Simulation summary

Crystal	System	Theory	Remark	Mean ICOHP per O-Ta bond, added O with 2 Ta neighbors [eV]	Average O–Ta ICOBI of added O atoms coordinated to 2 Ta
initially unpassivated cubic TaN(100) with oxygen adsorbed to an areal density of 5.2 atoms/nm²	surface area of 0.77 nm² per cell	r2SCAN+rVV10	a rebuilt layer, which a real surface needn't reach; from a provisional projection; the starting surface has a lower form	-7.11	0.91